Calculated properties

Pb6S5Se (space group C2/m) by PET-OMat-S (machine-learned potential) => cell volume per atom 27.6 A^3/atom
CuMgS2 (space group C2/m) by GGA-PBEsol => DOS within ~0.2 eV of E_F 0.416 states/eV per atom, average Fermi velocity 4.574 10⁵ m/s
ordered In0.25Ga0.625Al0.125N (space group P3m1) by GGA-PBE => cell volume per atom 12.7 A^3/atom
In3Ga2As5 (space group R3m) by PET-OMat-S (machine-learned potential) => E_f -0.25 eV per atom